compound; system; theory; remark; Arrhenius-form activation energy for release of the gaseous product from the surface at 250 °C [eV]; log10 of the rate coefficient for desorption of the gaseous product in s⁻¹ at 250 °C
methylated amorphous SiO2 as a model for SiOCH, with 2.8 Si–CH3 nm⁻² and 1.4 OH nm⁻²; "reaction Ru(tmm)(CO)3 → Ru(tmm)(CO)2* + CO (Ru(tmm)(CO)3 = tricarbonyl(trimethylenemethane)ruthenium) at a full inhibitor layer of butanoic acid (bound by nPrCOOH + OH* → C4H7O2* + H2O; 0.7 per nm²), 1.45 nm² periodic slab, gas held at 10 Pa"; transition-state theory on HSE06-D3(BJ)//r2SCAN+rVV10; "not checked against measurements; one patch of a glass that a learned potential made; the slab may have a lower form; with estimated vibrations"; 0.18; 12.3